DFT results

## ZrO$_{2}$ in the tetragonal P42/nmc structure with Ga replacing 6.25% of the cations, charge-balanced by vacancies on 1.56% of the O sites, -1% biaxial strain relative to the polar phase's (001) plane, lowest-energy orientation for this phase, one Zr$_{30}$Ga$_{2}$O$_{63}$ SQS cell
r²SCAN results
remark: not checked against measurements
mean high-frequency relative permittivity: 4.99

## HfO$_{2}$ in the tetragonal P42/nmc structure with Eu replacing 12.5% of the cations, charge-balanced by vacancies on 3.12% of the O sites, relaxed lattice parameters and positions (zero stress), one Hf$_{28}$Eu$_{4}$O$_{62}$ SQS, no configurational averaging
DFT-LDA results
remark: not checked against measurements; the tetragonal cell is distorted, and is tetragonal only on average
mean high-frequency relative permittivity: 5.09

## P21/c monoclinic phase of Hf$_{0.5}$Zr$_{0.5}$O$_{2}$ with Ga dopants at 18.8% of cation sites and charge-neutralizing O vacancies at 4.69% of sites, relaxed lattice parameters and positions (zero stress), one Hf$_{13}$Zr$_{13}$Ga$_{6}$O$_{61}$ SQS, no configurational averaging
r²SCAN results
remark: not checked against measurements; the cell is held, and may deform if free
mean high-frequency relative permittivity: 4.49

## Hf$_{0.5}$Zr$_{0.5}$O$_{2}$ (T phase, P42/nmc symmetry), -1% biaxial strain relative to the polar phase's (101) plane, lowest-energy orientation for this phase, one Hf$_{16}$Zr$_{16}$O$_{64}$ SQS cell
r2SCAN+rVV10 results
remark: not checked against measurements
mean high-frequency relative permittivity: 4.94

## monoclinic (P21/c) ZrO2 with Al on 12.5% of the cation sites and Ta on 12.5% of the cation sites, stress-free, one quasi-random Zr24Al4Ta4O64 cell
GGA-PBEsol results
remark: not checked against measurements
mean high-frequency relative permittivity: 5.23

## ZrO$_{2}$ in the tetragonal P42/nmc structure with Al replacing 6.25% of the cations, charge-balanced by vacancies on 1.56% of the O sites, relaxed lattice parameters and positions (zero stress), one Zr$_{30}$Al$_{2}$O$_{63}$ SQS, no configurational averaging
r2SCAN+rVV10 results
remark: not checked against measurements
mean high-frequency relative permittivity: 4.97

## Hf$_{0.5}$Zr$_{0.5}$O$_{2}$ in the tetragonal P42/nmc structure with Ba replacing 3.12% of the cations, charge-balanced by vacancies on 1.56% of the O sites, -3% biaxial strain relative to the polar phase's (001) plane, lowest-energy orientation for this phase, one Zr$_{16}$Hf$_{15}$BaO$_{63}$ SQS cell
r²SCAN results
remark: not checked against measurements; the tetragonal cell is distorted, and is tetragonal only on average
mean high-frequency relative permittivity: 4.84

## ZrO$_{2}$ in the tetragonal P42/nmc structure with Ca replacing 3.12% of the cations, charge-balanced by vacancies on 1.56% of the O sites, -2% biaxial strain relative to the polar phase's (001) plane, lowest-energy orientation for this phase, one Zr$_{31}$CaO$_{63}$ SQS cell
DFT-LDA results
remark: not checked against measurements
mean high-frequency relative permittivity: 5.53

## Zr-doped tetragonal HfO$_{2}$ (P42/nmc) with 75% of the cation sites substituted, relaxed lattice parameters and positions (zero stress), one Zr$_{24}$Hf$_{8}$O$_{64}$ SQS, no configurational averaging
DFT-LDA results
remark: not checked against measurements
mean high-frequency relative permittivity: 5.50

## Lu-Nb co-doped m-ZrO$_{2}$ (P21/c), 12.5 cat% Lu and 12.5 cat% Nb, relaxed lattice parameters and positions (zero stress), one Zr$_{24}$Lu$_{4}$Nb$_{4}$O$_{64}$ SQS, no configurational averaging
GGA-PBEsol results
remark: not checked against measurements
mean high-frequency relative permittivity: 5.43

## monoclinic (P21/c) ZrO2 with La on 6.25% of the cation sites, Si on 3.12% of the cation sites and compensating vacancies on 1.56% of the O sites, stress-free, one quasi-random Zr29La2SiO63 cell
GGA-PBEsol results
remark: not checked against measurements
mean high-frequency relative permittivity: 5.15

## polar orthorhombic (Pca21) HfO2 with Y on 3.12% of the cation sites and Nb on 3.12% of the cation sites, stress-free, one quasi-random Hf30YNbO64 cell
DFT-LDA results
remark: not checked against measurements
mean high-frequency relative permittivity: 5.21

## tetragonal (P42/nmc) ZrO2 with La on 6.25% of the cation sites and F on 3.12% of the anion sites, stress-free, one quasi-random Zr30La2O62F2 cell
GGA-PBEsol results
remark: not checked against measurements
mean high-frequency relative permittivity: 5.46

## monoclinic (P21/c) Hf0.5Zr0.5O2 with Nd on 12.5% of the cation sites and compensating vacancies on 3.12% of the O sites, stress-free, one quasi-random Hf14Zr14Nd4O62 cell
r²SCAN results
remark: not checked against measurements
mean high-frequency relative permittivity: 4.61

## Hf$_{0.5}$Zr$_{0.5}$O$_{2}$ in the tetragonal P42/nmc structure with Yb replacing 12.5% of the cations, charge-balanced by vacancies on 3.12% of the O sites, relaxed lattice parameters and positions (zero stress), one Hf$_{14}$Zr$_{14}$Yb$_{4}$O$_{62}$ SQS, no configurational averaging
HSE results
remark: not checked against measurements; the tetragonal cell is distorted, and is tetragonal only on average
mean high-frequency relative permittivity: 4.48

## monoclinic (P21/c) Hf0.5Zr0.5O2 with Nb on 12.5% of the cation sites and compensating vacancies on 3.12% of the cation sites, stress-free, one quasi-random Zr14Hf13Nb4O64 cell
HSE results
remark: not checked against measurements
mean high-frequency relative permittivity: 4.50

## tetragonal P42/nmc ZrO$_{2}$ co-doped with Nb on 3.12% of cation sites and N on 1.56% of anion sites, relaxed lattice parameters and positions (zero stress), one Zr$_{31}$NbO$_{63}$N SQS, no configurational averaging
GGA-PBEsol results
remark: not checked against measurements
mean high-frequency relative permittivity: 5.68

## ZrO$_{2}$ in the tetragonal P42/nmc structure with Sc replacing 6.25% of the cations, charge-balanced by vacancies on 1.56% of the O sites, +1% biaxial strain relative to the polar phase's (111) plane, lowest-energy orientation for this phase, one Zr$_{30}$Sc$_{2}$O$_{63}$ SQS cell
DFT-LDA results
remark: not checked against measurements
mean high-frequency relative permittivity: 5.51

## monoclinic (P21/c) HfO2 with Lu on 6.25% of the cation sites and Ta on 6.25% of the cation sites, stress-free, one quasi-random Hf28Lu2Ta2O64 cell
GGA-PBEsol results
remark: not checked against measurements
mean high-frequency relative permittivity: 5.00

## tetragonal (P42/nmc) Hf0.5Zr0.5O2 with Cr on 12.5% of the cation sites and compensating vacancies on 3.12% of the O sites, stress-free, one quasi-random Hf14Zr14Cr4O62 cell
GGA-PBEsol results
remark: not checked against measurements; the tetragonal cell is distorted, and is tetragonal only on average
mean high-frequency relative permittivity: 5.60

## Pca2₁ Hf$_{0.5}$Zr$_{0.5}$O$_{2}$ with 9.38% Pb on cation sites, compensated by vacancies on 4.69% of O sites, relaxed lattice parameters and positions (zero stress), one Zr$_{15}$Hf$_{14}$Pb$_{3}$O$_{61}$ SQS, no configurational averaging
GGA-PBEsol results
remark: not checked against measurements
mean high-frequency relative permittivity: 5.51

## Ce-doped tetragonal ZrO$_{2}$ (P42/nmc) with 6.25% of the cation sites substituted, -2% biaxial strain relative to the polar phase's (001) plane, lowest-energy orientation for this phase, one Zr$_{30}$Ce$_{2}$O$_{64}$ SQS cell
DFT-LDA results
remark: not checked against measurements
mean high-frequency relative permittivity: 5.76

## ZrO$_{2}$ in the tetragonal P42/nmc structure with Gd replacing 6.25% of the cations, charge-balanced by vacancies on 1.56% of the O sites, -2% biaxial strain relative to the polar phase's (111) plane, lowest-energy orientation for this phase, one Zr$_{30}$Gd$_{2}$O$_{63}$ SQS cell
r2SCAN+rVV10 results
remark: not checked against measurements
mean high-frequency relative permittivity: 5.03

## monoclinic (P21/c) HfO2 with Sn on 3.12% of the cation sites, stress-free, one quasi-random Hf31SnO64 cell
r²SCAN results
remark: not checked against measurements
mean high-frequency relative permittivity: 4.54

## monoclinic (P21/c) ZrO2 with Sn on 6.25% of the cation sites, stress-free, one quasi-random Zr30Sn2O64 cell
r²SCAN results
remark: not checked against measurements
mean high-frequency relative permittivity: 4.83

## ZrO$_{2}$ in the tetragonal P42/nmc structure with Ga replacing 12.5% of the cations, charge-balanced by vacancies on 3.12% of the O sites, -2% biaxial strain relative to the polar phase's (111) plane, lowest-energy orientation for this phase, one Zr$_{28}$Ga$_{4}$O$_{62}$ SQS cell
DFT-LDA results
remark: not checked against measurements; the tetragonal cell is distorted, and is tetragonal only on average
mean high-frequency relative permittivity: 5.35

## HfO$_{2}$ in the tetragonal P42/nmc structure with Gd replacing 6.25% of the cations, charge-balanced by vacancies on 1.56% of the O sites, relaxed lattice parameters and positions (zero stress), one Hf$_{30}$Gd$_{2}$O$_{63}$ SQS, no configurational averaging
GGA-PBEsol results
remark: not checked against measurements; the cell is held, and may deform if free
mean high-frequency relative permittivity: 5.14

## tetragonal (P42/nmc) HfO2 with Sr on 3.12% of the cation sites and compensating vacancies on 1.56% of the O sites, clamped to the polar phase's (111) plane at +3% biaxial strain, in its own lowest orientation, one quasi-random Hf31SrO63 cell
GGA-PBEsol results
remark: not checked against measurements; the tetragonal cell is distorted, and is tetragonal only on average
mean high-frequency relative permittivity: 5.05

## monoclinic (P21/c) ZrO2 with Sc on 12.5% of the cation sites and Ta on 12.5% of the cation sites, stress-free, one quasi-random Zr24Sc4Ta4O64 cell
HSE results
remark: not checked against measurements
mean high-frequency relative permittivity: 4.54

## HfO$_{2}$ in the tetragonal P42/nmc structure with Sm replacing 18.8% of the cations, charge-balanced by vacancies on 4.69% of the O sites, relaxed lattice parameters and positions (zero stress), one Hf$_{26}$Sm$_{6}$O$_{61}$ SQS, no configurational averaging
r2SCAN+rVV10 results
remark: not checked against measurements; the tetragonal cell is distorted, and is tetragonal only on average; the cell is held, and may deform if free; nearer to cubic than to tetragonal
mean high-frequency relative permittivity: 4.64

## tetragonal (P42/nmc) ZrO2 with Sn on 6.25% of the cation sites and uncompensated vacancies on 1.56% of the O sites, stress-free, one quasi-random Zr30Sn2O63 cell
GGA-PBEsol results
remark: not checked against measurements
mean high-frequency relative permittivity: 5.65

## tetragonal polymorph of ZrO$_{2}$ (P42/nmc) with 12.5% of its cation sites taken by Ga and 12.5% by Ta, relaxed lattice parameters and positions (zero stress), one Zr$_{24}$Ga$_{4}$Ta$_{4}$O$_{64}$ SQS, no configurational averaging
r²SCAN results
remark: not checked against measurements; the tetragonal cell is distorted, and is tetragonal only on average
mean high-frequency relative permittivity: 4.96